Calculated properties

HSE06-D3(BJ)//r²SCAN+rVV10 gives Si2H6 adsorbed on SiOCH, modeled as methylated amorphous SiO$_2$ with 2.8 Si-CH$_3$ and 1.4 OH per nm² (1.45 nm² cell) (remark: not checked against measurements; one patch of a glass that a learned potential made; the slab may have a lower form) a molecular adsorption energy (negative if bound) of -0.57 eV.